[LAK with a full core hole on r2SCAN geometries] amorphous In-Ga-Zn oxide (In:Ga:Zn = 3:2:1), O atom (neighbours Ga at 1.81 Å (which has 4 O), In at 2.07 Å (5 O), In at 2.13 Å (6 O); 3.73 Å from the defect) at an O vacancy (charge 0; the missing O was bonded to 2 In, 1 Ga and 1 Zn; nearest metals Ga at 1.5 Å, In at 2.1 Å, In at 2.6 Å, Zn at 2.9 Å and Zn at 3.0 Å), 1 eV broadening, energy scale calibrated to ZnO's measured peak (remark: not checked against measurements; a learned potential made the glass): X-ray absorption cross-section σ at O K-edge peak 1 of 2 = 0.79 Mb, O K-edge XAS peak cross-section (peak 2 of 2) = 0.69 Mb
[LAK with a full core hole on r2SCAN geometries] amorphous InGaZnO4 of low density (5.24 g/cm³), O atom (neighbours Zn at 1.88 Å (which has 3 O), Zn at 2.00 Å (4 O), Zn at 2.03 Å (4 O), Zn at 2.06 Å (5 O)), defect-free, quenched sample 5, 1 eV broadening, energy scale calibrated to ZnO's measured peak (remark: not checked against measurements; a learned potential made the glass): X-ray absorption cross-section σ at O K-edge peak 1 of 4 = 0.86 Mb, O K-edge XAS peak cross-section (peak 2 of 4) = 0.74 Mb, photoabsorption cross-section σ at the 3rd of 4 O K-edge peaks = 0.78 Mb, cross section at the 4th of 4 maxima in the O K-edge XANES = 0.45 Mb
[r2SCAN with a full core hole] amorphous gallium zinc oxide with an atomic Ga:Zn ratio of 1:1, O atom (neighbours Ga at 1.87 Å (which has 4 O), Zn at 1.90 Å (3 O), Zn at 1.97 Å (4 O), Zn at 2.15 Å (4 O); 2.75 Å from the defect) at an O vacancy (charge +2; the missing O was bonded to 4 Zn; nearest metals Zn at 2.3 Å, Zn at 2.5 Å, Zn at 2.7 Å, Zn at 2.7 Å and Ga at 3.3 Å), 1 eV broadening, energies calibrated against the measured ZnO peak (remark: not checked against measurements; a learned potential made the glass): X-ray absorption cross-section σ at O K-edge peak 1 of 3 = 1.12 Mb, O K-edge XAS peak cross-section (peak 2 of 3) = 0.53 Mb, photoabsorption cross-section σ at the 3rd of 3 O K-edge peaks = 0.57 Mb
[r2SCAN with half a core hole] amorphous Ga-Zn oxide (Ga:Zn = 2:1), O atom (neighbours Ga at 1.87 Å (which has 3 O), Ga at 1.88 Å (5 O), Ga at 1.98 Å (5 O); 3.06 Å from the defect) at an O vacancy (charge 0; the missing O was bonded to 3 Ga; nearest metals Ga at 1.4 Å, Ga at 1.6 Å, Ga at 2.0 Å, Zn at 3.4 Å and Ga at 3.5 Å), 1 eV broadening, energy scale calibrated to ZnO's measured peak (remark: not checked against measurements; a learned potential made the glass): X-ray absorption cross-section σ at O K-edge peak 1 of 4 = 0.78 Mb, O K-edge XAS peak cross-section (peak 2 of 4) = 1.02 Mb, photoabsorption cross-section σ at the 3rd of 4 O K-edge peaks = 1.04 Mb, cross section at the 4th of 4 maxima in the O K-edge XANES = 0.47 Mb
[r2SCAN with half a core hole] amorphous indium zinc oxide with an atomic In:Zn ratio of 2:1, O atom (neighbours Zn at 1.96 Å (which has 4 O), In at 2.18 Å (5 O), In at 2.19 Å (6 O), In at 2.20 Å (5 O); 2.42 Å from the defect) at an O vacancy (charge +2; the missing O was bonded to 2 In and 2 Zn; nearest metals Zn at 2.1 Å, In at 2.4 Å, Zn at 2.5 Å, In at 2.7 Å and In at 3.2 Å), 1 eV broadening, energies calibrated against the measured ZnO peak (remark: not checked against measurements; a learned potential made the glass): X-ray absorption cross-section σ at O K-edge peak 1 of 4 = 0.85 Mb, O K-edge XAS peak cross-section (peak 2 of 4) = 0.90 Mb, photoabsorption cross-section σ at the 3rd of 4 O K-edge peaks = 1.01 Mb, cross section at the 4th of 4 maxima in the O K-edge XANES = 0.59 Mb
[r2SCAN with half a core hole] amorphous InGaZnO_x (In/Ga/Zn molar ratio 2/1/3), O atom (neighbours Ga at 1.82 Å (which has 4 O), Zn at 1.99 Å (4 O), Zn at 2.04 Å (5 O), Zn at 2.23 Å (5 O)), defect-free quenched configuration #5, spectral broadening 1 eV, measured ZnO peak used as the energy calibration standard (remark: not checked against measurements; a learned potential made the glass): X-ray absorption cross-section σ at O K-edge peak 1 of 3 = 1.35 Mb, O K-edge XAS peak cross-section (peak 2 of 3) = 1.12 Mb, photoabsorption cross-section σ at the 3rd of 3 O K-edge peaks = 0.50 Mb
[r2SCAN with a full core hole] amorphous InGaZnO_x (In/Ga/Zn molar ratio 3/1/1), O atom (neighbours Zn at 1.96 Å (which has 4 O), Zn at 2.05 Å (4 O), In at 2.15 Å (6 O), In at 2.21 Å (6 O)), defect-free quenched configuration #5, spectral broadening 1 eV, measured ZnO peak used as the energy calibration standard (remark: not checked against measurements; a learned potential made the glass): X-ray absorption cross-section σ at O K-edge peak 1 of 2 = 1.01 Mb, O K-edge XAS peak cross-section (peak 2 of 2) = 0.96 Mb
[r2SCAN with half a core hole] amorphous indium gallium oxide with an atomic In:Ga ratio of 1:1, O atom (of a hydroxyl; neighbours Ga at 1.87 Å (which has 4 O), In at 2.16 Å (5 O); H at 0.996 Å; 1.0 Å from the defect) at interstitial H (charge +1; as a hydroxyl; nearest metals Ga at 2.3 Å, Ga at 2.5 Å, In at 2.7 Å, In at 2.8 Å and Ga at 3.3 Å), 1 eV broadening, energies calibrated against the measured ZnO peak (remark: not checked against measurements; a learned potential made the glass; includes a lasting rearrangement of the glass): X-ray absorption cross section at the single peak of the oxygen K edge = 1.47 Mb
[LAK with a full core hole on r2SCAN geometries] amorphous indium zinc oxide with an atomic In:Zn ratio of 1:2, O atom (of a hydroxyl; neighbours Zn at 2.05 Å (which has 4 O), Zn at 2.23 Å (4 O), In at 2.29 Å (6 O), Zn at 2.44 Å (5 O); H at 0.972 Å; 0.97 Å from the defect) at interstitial H (charge +1; as a hydroxyl; nearest metals Zn at 2.4 Å, Zn at 2.6 Å, Zn at 2.6 Å, In at 2.7 Å and Zn at 2.8 Å), 1 eV broadening, energies calibrated against the measured ZnO peak (remark: not checked against measurements; a learned potential made the glass): X-ray absorption cross-section σ at O K-edge peak 1 of 2 = 1.33 Mb, O K-edge XAS peak cross-section (peak 2 of 2) = 0.44 Mb
[r2SCAN with a full core hole] amorphous InGaZnO_x (In/Ga/Zn molar ratio 1/4/1), O atom (neighbours Ga at 1.81 Å (which has 4 O), Ga at 1.85 Å (4 O), Zn at 1.99 Å (5 O)), defect-free quenched configuration #1, spectral broadening 1 eV, measured ZnO peak used as the energy calibration standard (remark: not checked against measurements; a learned potential made the glass): X-ray absorption cross-section σ at O K-edge peak 1 of 3 = 1.02 Mb, O K-edge XAS peak cross-section (peak 2 of 3) = 1.13 Mb, photoabsorption cross-section σ at the 3rd of 3 O K-edge peaks = 0.52 Mb
[r2SCAN with half a core hole] amorphous In-Ga oxide (In:Ga = 3:1), O atom (neighbours Ga at 1.85 Å (which has 4 O), Ga at 1.88 Å (5 O), In at 2.30 Å (6 O), In at 2.44 Å (6 O)), defect-free, quenched sample 8, 1 eV broadening, energy scale calibrated to ZnO's measured peak (remark: not checked against measurements; a learned potential made the glass): X-ray absorption cross-section σ at O K-edge peak 1 of 4 = 1.13 Mb, O K-edge XAS peak cross-section (peak 2 of 4) = 0.87 Mb, photoabsorption cross-section σ at the 3rd of 4 O K-edge peaks = 1.08 Mb, cross section at the 4th of 4 maxima in the O K-edge XANES = 0.49 Mb
[r2SCAN with a full core hole] amorphous InGaZnO_x (In/Ga/Zn molar ratio 2/3/1), O atom (neighbours Ga at 1.82 Å (which has 4 O), Ga at 1.86 Å (4 O), Zn at 1.91 Å (3 O); 3.62 Å from the defect) at an O vacancy (charge 0; the missing O was bonded to 2 Ga and 1 Zn; nearest metals Ga at 0.9 Å, Ga at 2.0 Å, Zn at 2.2 Å, Zn at 2.9 Å and Ga at 3.2 Å), 1 eV broadening, energies calibrated against the measured ZnO peak (remark: not checked against measurements; a learned potential made the glass; includes a lasting rearrangement of the glass): X-ray absorption cross section at the single peak of the oxygen K edge = 1.29 Mb
[r2SCAN with a full core hole] amorphous Ga-Zn oxide (Ga:Zn = 1:5), O atom (neighbours Zn at 1.91 Å (which has 4 O), Zn at 1.99 Å (4 O), Zn at 2.02 Å (5 O), Zn at 2.03 Å (4 O); 3.3 Å from the defect) at an O vacancy (charge 0; the missing O was bonded to 2 Ga and 1 Zn; nearest metals Ga at 1.3 Å, Ga at 1.5 Å, Zn at 2.6 Å, Zn at 3.1 Å and Zn at 3.1 Å), 1 eV broadening, energy scale calibrated to ZnO's measured peak (remark: not checked against measurements; a learned potential made the glass): X-ray absorption cross-section σ at O K-edge peak 1 of 2 = 1.24 Mb, O K-edge XAS peak cross-section (peak 2 of 2) = 0.46 Mb
[r2SCAN with a full core hole] amorphous In-Zn oxide (In:Zn = 1:5), O atom (neighbours Zn at 1.98 Å (which has 4 O), Zn at 1.98 Å (4 O), In at 2.18 Å (6 O), In at 2.18 Å (6 O)), defect-free, quenched sample 3, 1 eV broadening, energy scale calibrated to ZnO's measured peak (remark: not checked against measurements; a learned potential made the glass): X-ray absorption cross-section σ at O K-edge peak 1 of 3 = 1.33 Mb, O K-edge XAS peak cross-section (peak 2 of 3) = 0.64 Mb, photoabsorption cross-section σ at the 3rd of 3 O K-edge peaks = 0.70 Mb
[r2SCAN with a full core hole] amorphous InGaZnO_x (In/Ga/Zn molar ratio 5/1/6), O atom (of a hydroxyl; neighbours Zn at 1.96 Å (which has 4 O), Zn at 1.99 Å (4 O), In at 2.18 Å (4 O); H at 1.008 Å; 1.01 Å from the defect) at interstitial H (charge +1; as a hydroxyl; nearest metals Zn at 2.4 Å, Zn at 2.4 Å, In at 2.6 Å, Ga at 2.7 Å and In at 2.9 Å), 1 eV broadening, energies calibrated against the measured ZnO peak (remark: not checked against measurements; a learned potential made the glass): X-ray absorption cross section at the single peak of the oxygen K edge = 1.58 Mb
[r2SCAN with half a core hole] amorphous Ga-Zn oxide (Ga:Zn = 1:2), O atom (of a hydroxyl; neighbours Zn at 1.96 Å (which has 4 O), Zn at 2.02 Å (4 O), Zn at 2.27 Å (4 O); H at 0.990 Å; 0.99 Å from the defect) at interstitial H (charge +1; as a hydroxyl; nearest metals Zn at 2.3 Å, Zn at 2.5 Å, Ga at 2.6 Å, Zn at 2.8 Å and Ga at 2.9 Å), 1 eV broadening, energy scale calibrated to ZnO's measured peak (remark: not checked against measurements; a learned potential made the glass; includes a lasting rearrangement of the glass): X-ray absorption cross section at the single peak of the oxygen K edge = 1.58 Mb
[r2SCAN with a full core hole] amorphous InGaZnO_x (In/Ga/Zn molar ratio 1/2/1), O atom (of a hydroxyl; neighbours Ga at 1.89 Å (which has 4 O), In at 2.23 Å (6 O); H at 0.975 Å; 0.98 Å from the defect) at interstitial H (charge +1; as a hydroxyl; nearest metals Ga at 2.5 Å, In at 2.7 Å, In at 3.0 Å, Zn at 3.0 Å and Ga at 3.1 Å), 1 eV broadening, energies calibrated against the measured ZnO peak (remark: not checked against measurements; a learned potential made the glass): X-ray absorption cross-section σ at O K-edge peak 1 of 3 = 1.50 Mb, O K-edge XAS peak cross-section (peak 2 of 3) = 1.24 Mb, photoabsorption cross-section σ at the 3rd of 3 O K-edge peaks = 0.43 Mb
[r2SCAN with a full core hole] amorphous InGaZnO_x (In/Ga/Zn molar ratio 1/1/4), O atom (neighbours Zn at 1.93 Å (which has 4 O), Zn at 1.98 Å (5 O), Zn at 1.99 Å (4 O), Zn at 2.10 Å (5 O)), defect-free quenched configuration #5, spectral broadening 1 eV, measured ZnO peak used as the energy calibration standard (remark: not checked against measurements; a learned potential made the glass): X-ray absorption cross-section σ at O K-edge peak 1 of 2 = 1.23 Mb, O K-edge XAS peak cross-section (peak 2 of 2) = 0.85 Mb
[r2SCAN with half a core hole] amorphous gallium zinc oxide with an atomic Ga:Zn ratio of 5:1, O atom (neighbours Ga at 1.87 Å (which has 4 O), Ga at 1.96 Å (5 O), Ga at 2.00 Å (4 O), Ga at 2.25 Å (5 O); 2.92 Å from the defect) at an O vacancy (charge +2; the missing O was bonded to 3 Ga; nearest metals Ga at 2.3 Å, Ga at 2.3 Å, Ga at 2.9 Å, Ga at 3.0 Å and Zn at 3.3 Å), 1 eV broadening, energies calibrated against the measured ZnO peak (remark: not checked against measurements; a learned potential made the glass; includes a lasting rearrangement of the glass): X-ray absorption cross-section σ at O K-edge peak 1 of 2 = 1.23 Mb, O K-edge XAS peak cross-section (peak 2 of 2) = 0.98 Mb
[LAK with a full core hole on r2SCAN geometries] amorphous indium gallium oxide with an atomic In:Ga ratio of 1:5, O atom (neighbours Ga at 1.88 Å (which has 5 O), Ga at 2.01 Å (5 O), In at 2.23 Å (5 O), In at 2.65 Å (6 O)), defect-free quenched configuration #5, spectral broadening 1 eV, measured ZnO peak used as the energy calibration standard (remark: not checked against measurements; a learned potential made the glass): X-ray absorption cross-section σ at O K-edge peak 1 of 3 = 1.10 Mb, O K-edge XAS peak cross-section (peak 2 of 3) = 0.76 Mb, photoabsorption cross-section σ at the 3rd of 3 O K-edge peaks = 0.70 Mb
[r2SCAN with half a core hole] amorphous InGaZnO_x (In/Ga/Zn molar ratio 4/1/1), O atom (neighbours Zn at 1.97 Å (which has 4 O), In at 2.10 Å (6 O), In at 2.11 Å (6 O), In at 2.39 Å (6 O)), defect-free, quenched sample 7, rearranged to a lower-energy structure, broadened by 1 eV, energy axis aligned to the experimental ZnO peak (remark: not checked against measurements; a learned potential made the glass): X-ray absorption cross-section σ at O K-edge peak 1 of 2 = 1.19 Mb, O K-edge XAS peak cross-section (peak 2 of 2) = 0.80 Mb
[r2SCAN with a full core hole] amorphous In-Ga oxide (In:Ga = 2:1), O atom (neighbours Ga at 1.89 Å (which has 4 O), Ga at 1.95 Å (5 O), In at 2.11 Å (6 O)), defect-free, quenched sample 8, 1 eV broadening, energy scale calibrated to ZnO's measured peak (remark: not checked against measurements; a learned potential made the glass): X-ray absorption cross-section σ at O K-edge peak 1 of 2 = 1.23 Mb, O K-edge XAS peak cross-section (peak 2 of 2) = 0.38 Mb
[r2SCAN with a full core hole] amorphous InGaZnO_x (In/Ga/Zn molar ratio 1/1/2), O atom (neighbours Ga at 1.85 Å (which has 4 O), Ga at 1.87 Å (4 O), Zn at 1.89 Å (4 O); 3.71 Å from the defect) at an O vacancy (charge 0; the missing O was bonded to 2 Ga and 1 Zn; nearest metals Zn at 1.5 Å, Ga at 1.8 Å, Ga at 2.1 Å, Zn at 3.1 Å and Zn at 3.3 Å), 1 eV broadening, energies calibrated against the measured ZnO peak (remark: not checked against measurements; a learned potential made the glass; includes a lasting rearrangement of the glass): X-ray absorption cross-section σ at O K-edge peak 1 of 3 = 1.23 Mb, O K-edge XAS peak cross-section (peak 2 of 3) = 0.46 Mb, photoabsorption cross-section σ at the 3rd of 3 O K-edge peaks = 0.45 Mb
[LAK with a full core hole on r2SCAN geometries] amorphous In-Zn oxide (In:Zn = 1:1), O atom (neighbours Zn at 1.92 Å (which has 4 O), Zn at 2.00 Å (5 O), In at 2.09 Å (5 O), Zn at 2.16 Å (6 O)), defect-free, quenched sample 6, 1 eV broadening, energy scale calibrated to ZnO's measured peak (remark: not checked against measurements; a learned potential made the glass): X-ray absorption cross-section σ at O K-edge peak 1 of 2 = 1.03 Mb, O K-edge XAS peak cross-section (peak 2 of 2) = 0.90 Mb
[r2SCAN with half a core hole] amorphous InGaZnO_x (In/Ga/Zn molar ratio 5/1/3), O atom (of a hydroxyl; neighbours In at 2.12 Å (which has 5 O), In at 2.25 Å (6 O), In at 2.44 Å (6 O); H at 1.042 Å; 1.04 Å from the defect) at interstitial H (charge +1; as a hydroxyl; nearest metals In at 2.6 Å, In at 2.6 Å, In at 2.7 Å, In at 2.7 Å and In at 2.8 Å), 1 eV broadening, energies calibrated against the measured ZnO peak (remark: not checked against measurements; a learned potential made the glass): X-ray absorption cross-section σ at O K-edge peak 1 of 3 = 0.87 Mb, O K-edge XAS peak cross-section (peak 2 of 3) = 0.72 Mb, photoabsorption cross-section σ at the 3rd of 3 O K-edge peaks = 1.56 Mb
[r2SCAN with a full core hole] amorphous In-Zn oxide (In:Zn = 1:3), O atom (of a hydroxyl; neighbours Zn at 2.06 Å (which has 4 O), Zn at 2.07 Å (4 O), In at 2.18 Å (6 O); H at 0.979 Å; 0.98 Å from the defect) at interstitial H (charge +1; as a hydroxyl; nearest metals Zn at 2.3 Å, Zn at 2.5 Å, Zn at 2.5 Å, Zn at 2.5 Å and In at 2.6 Å), 1 eV broadening, energy scale calibrated to ZnO's measured peak (remark: not checked against measurements; a learned potential made the glass): X-ray absorption cross-section σ at O K-edge peak 1 of 2 = 0.96 Mb, O K-edge XAS peak cross-section (peak 2 of 2) = 1.32 Mb